- CoFe₇ (Immm): DFT-PBEsol electron-phonon coupling strength in the minority spin channel 0.25, λ_tr (minority spin) 0.25
- B₃Ni₄ (C2/c): DFT-PBEsol electron–phonon coupling constant λ 0.31, relative contribution of the three lowest phonon branches to λ 18 %, superconducting T_c 0.00 K, superconducting critical temperature T_c (anisotropic calculation) 0.00 K, phonon-enhanced Sommerfeld coefficient 9.5 mJ/(K² mol of formula units), density of states at the Fermi level for both spins 0.44 per eV per atom
- indium antimony telluride (Immm): DFT-r2SCAN electron–phonon coupling constant λ 0.44, relative contribution of the three lowest phonon branches to λ 16 %, superconducting T_c 0.34 K, superconducting critical temperature T_c (anisotropic calculation) 0.35 K, T_c^McMillan 0.39 K, Allen–Dynes T_c 0.39 K
- N₇OTi₈ (Fm3̄m): DFT-r2SCAN electron–phonon coupling constant λ 0.66, relative contribution of the three lowest phonon branches to λ 13 %, superconducting T_c 8.3 K, superconducting critical temperature T_c (anisotropic calculation) 8.8 K, T_c^McMillan 9.0 K, Allen–Dynes T_c 9.3 K
- NbTe₃ (Cmcm): PBEsol + SOC electron–phonon coupling constant λ 0.44, relative contribution of the three lowest phonon branches to λ 20 %, superconducting T_c 0.41 K, superconducting critical temperature T_c (anisotropic calculation) 0.45 K, T_c^McMillan 0.49 K, Allen–Dynes T_c 0.50 K
- AsSc₂Te (R3̄m): PBEsol + SOC electron–phonon coupling constant λ 0.25, relative contribution of the three lowest phonon branches to λ 26 %, superconducting T_c 0.00 K, superconducting critical temperature T_c (anisotropic calculation) 0.00 K, phonon-enhanced Sommerfeld coefficient 5.4 mJ/(K² mol of formula units), density of states at the Fermi level for both spins 0.46 per eV per atom
- Ca2IrAl3 (P63/mmc): PBEsol + SOC electron–phonon coupling constant λ 0.37, relative contribution of the three lowest phonon branches to λ 11 %, superconducting T_c 0.18 K, superconducting critical temperature T_c (anisotropic calculation) 0.26 K, T_c^McMillan 0.21 K, Allen–Dynes T_c 0.21 K
- B₂Mo₃ (P4/mbm): DFT-r2SCAN electron–phonon coupling constant λ 0.67, relative contribution of the three lowest phonon branches to λ 17 %, superconducting T_c 6.5 K, superconducting critical temperature T_c (anisotropic calculation) 6.7 K, T_c^McMillan 7.1 K, Allen–Dynes T_c 7.3 K
- Ba2ZrNbO6 (Fm-3m): DFT-r2SCAN electron–phonon coupling constant λ 0.19, relative contribution of the three lowest phonon branches to λ 13 %, superconducting T_c 0.00 K, superconducting critical temperature T_c (anisotropic calculation) 0.00 K, phonon-enhanced Sommerfeld coefficient 6.4 mJ/(K² mol of formula units), density of states at the Fermi level for both spins 0.23 per eV per atom
- half-Heusler IrMnSb (F4̄3m): DFT-PBEsol electron-phonon coupling strength in the minority spin channel 0.027, λ_tr (minority spin) 0.037
- Ca₅Pd₂ (C2/c): DFT-r2SCAN electron–phonon coupling constant λ 0.20, relative contribution of the three lowest phonon branches to λ 26 %, superconducting T_c 0.00 K, superconducting critical temperature T_c (anisotropic calculation) 0.00 K, phonon-enhanced Sommerfeld coefficient 12 mJ/(K² mol of formula units), density of states at the Fermi level for both spins 0.63 per eV per atom
- half-Heusler MgPtSb: DFT-r2SCAN electron–phonon coupling constant λ 0.40, relative contribution of the three lowest phonon branches to λ 52 %, superconducting T_c 0.21 K, superconducting critical temperature T_c (anisotropic calculation) 0.22 K, T_c^McMillan 0.25 K, Allen–Dynes T_c 0.26 K
- Ir2NbAl (P4/mmm): PBEsol + SOC electron–phonon coupling constant λ 0.46, relative contribution of the three lowest phonon branches to λ 50 %, superconducting T_c 0.80 K, superconducting critical temperature T_c (anisotropic calculation) 1.4 K, T_c^McMillan 0.90 K, Allen–Dynes T_c 0.91 K
- LaMg6Zn6 (Immm): DFT-r2SCAN electron–phonon coupling constant λ 0.25, relative contribution of the three lowest phonon branches to λ 14 %, superconducting T_c 0.00 K, superconducting critical temperature T_c (anisotropic calculation) 0.00 K, phonon-enhanced Sommerfeld coefficient 9.9 mJ/(K² mol of formula units), density of states at the Fermi level for both spins 0.26 per eV per atom
- LaRh2B2C (I4/mmm): DFT-r2SCAN electron–phonon coupling constant λ 0.30, relative contribution of the three lowest phonon branches to λ 37 %, superconducting T_c 0.00 K, superconducting critical temperature T_c (anisotropic calculation) 0.00 K, phonon-enhanced Sommerfeld coefficient 5.7 mJ/(K² mol of formula units), density of states at the Fermi level for both spins 0.31 per eV per atom
- Ti4MoIr3 (I4/mmm): DFT-r2SCAN electron–phonon coupling constant λ 0.47, relative contribution of the three lowest phonon branches to λ 39 %, superconducting T_c 0.71 K, superconducting critical temperature T_c (anisotropic calculation) 0.93 K, T_c^McMillan 0.85 K, Allen–Dynes T_c 0.87 K